Computed values

Task: estimate the HSE06 result for Ga6As3P2Sb (Cm).
Answer: calculated band gap 0.83 eV

Task: estimate the r2SCAN result for W₃Si₂ (tungsten silicide) (P4/mbm, no. 127).
Answer: near-Fermi-level density of states (DOS, window half-width ≈ 0.2 eV) 0.529 states/eV per atom, GH 98.27 GPa, VRH-averaged elastic modulus E 263.0 GPa, elastic stiffness constant C11 363.0 GPa, elastic stiffness constant C12 248.2 GPa and elastic stiffness constant C13 217.0 GPa

Q: What does r²SCAN+rVV10 give for NbMoN₂ (niobium molybdenum nitride) (R-3m, no. 166) (at 12 GPa)?
A: The near-Fermi-level density of states (DOS, window half-width ≈ 0.2 eV) is 0.637 states/eV per atom and the mean carrier speed at the Fermi energy is 5.496 10⁵ m/s.

Q: What does PBEsol give for Ca₂Li₂STeF₂ (P4mm, no. 99)?
A: The calculated minimum vertical band gap is 2.129 eV.

Task: estimate the HSE06 result for BaMnSb₂ (barium manganese antimonide) (P4/nmm, no. 129).
Answer: calculated band gap 0.00 eV

Task: estimate the SCAN+rVV10 result for Bi₂TaVO₈ (bismuth tantalum vanadium oxide) (P2/c, no. 13) (remark: doubtful: it includes the strain energy of another functional's geometry).
Answer: E_form -2.18 eV per atom

Q: What does PBEsol give for Zn₃Sn₃Se₂Te₄ (C2/m, no. 12)?
A: The E_form is -0.26 eV per atom.

Q: What does r²SCAN+D3(BJ)-ATM give for Hf₅C₄O (Immm, no. 71)?
A: The cell volume per atom is 12.3 Å^3/atom.

Task: estimate the HSE06 result for Co₂As (cobalt arsenide) (I4/mmm, no. 139).
Answer: GH 103.9 GPa, VRH-averaged elastic modulus E 268.1 GPa, highest zone-center phonon frequency of the computed cell 338.8 cm^-1, Poisson's ratio from the Hill-averaged bulk and shear moduli 0.290, polycrystalline longitudinal sound velocity 6.368 km s⁻¹ and S-wave velocity of the polycrystalline material 3.462 km s⁻¹

Q: What does PET-OMat-S (machine-learned potential) give for the Pd-Sn-Pb compound Pd₈Sn₃Pb (Pm, no. 6)?
A: The cell volume per atom is 17.6 Å^3/atom.

Q: What does LDA give for 4H-ZnS (P6₃mc, no. 186) (started as P63mc)?
A: The calculated minimum vertical band gap is 1.917 eV.
In the lab, it shows a band gap of 3.85 eV (4H).

Task: estimate the rVV10 result for TiSnS₂Se₂ (C2/m, no. 12) (+1.6% biaxial strain in the (100) plane).
Answer: cell volume per atom 23.7 Å^3/atom